{"formula": "orthorhombic O6ScSn2Ta", "sg": "Amm2, #38", "xc": "MACE-MPA-0 (machine-learned potential)", "remark": "without LO-TO splitting", "top zone-centre optical mode [1/cm]": 667}